Calculated properties

According to r2SCAN meta-GGA, Hf₂Zr₄In₃C₃ (#15) has a worst-axis ρ0λ of 76.4 ×10⁻¹⁶ Ω m². According to r2SCAN meta-GGA, YAuGa (P-6m2) has a worst-axis ρ0λ of 26.9 ×10⁻¹⁶ Ω m². At the r2SCAN meta-GGA level, BaRh6SiSb3 (P-6m2) shows a worst-axis ρ0λ of 23.0 ×10⁻¹⁶ Ω m². At the r2SCAN meta-GGA level, BaPt₂Si (#62) shows a worst-axis ρ0λ of 65.2 ×10⁻¹⁶ Ω m². According to r2SCAN meta-GGA, Sc₂MgRh (#71) has a worst-axis ρ0λ of 27.2 ×10⁻¹⁶ Ω m². At the r2SCAN meta-GGA level, AuSb (#8) shows a worst-axis ρ0λ of 16.9 ×10⁻¹⁶ Ω m². At the r2SCAN meta-GGA level, ScZr₄Cu (#123) shows a worst-axis ρ0λ of 50.5 ×10⁻¹⁶ Ω m². At the r2SCAN+rVV10 level, K₄FeSe₄ (#137) shows a worst-axis ρ0λ of 239 ×10⁻¹⁶ Ω m² and a spin polarisation of the current of 100 %. At the r2SCAN meta-GGA level, ScMg₅Rh₆ (#65) shows a worst-axis ρ0λ of 10.6 ×10⁻¹⁶ Ω m². According to r2SCAN+rVV10, Ba₂AgHfS₅ (#36) has a worst-axis ρ0λ of 697 ×10⁻¹⁶ Ω m². According to r2SCAN meta-GGA, Rh₂CoSb (#139) has a worst-axis ρ0λ of 20.1 ×10⁻¹⁶ Ω m² and a spin polarisation of the current of 52 %. At the r2SCAN meta-GGA level, Y2FeB10 (Pbam) shows a worst-axis ρ0λ of 63.5 ×10⁻¹⁶ Ω m². According to r2SCAN meta-GGA, Pd₂CuGa (#123) has a worst-axis ρ0λ of 24.6 ×10⁻¹⁶ Ω m². At the r2SCAN meta-GGA level, Mn₂PtAuSb₂ (#160) shows a worst-axis ρ0λ of 26.9 ×10⁻¹⁶ Ω m² and a spin polarisation of the current of 94 %. According to r2SCAN meta-GGA, BaScOsO6 (P312) has a worst-axis ρ0λ of 157 ×10⁻¹⁶ Ω m² and a spin polarisation of the current of 100 %. According to r2SCAN meta-GGA, Ni₂HfSn (#194) has a worst-axis ρ0λ of 19.5 ×10⁻¹⁶ Ω m².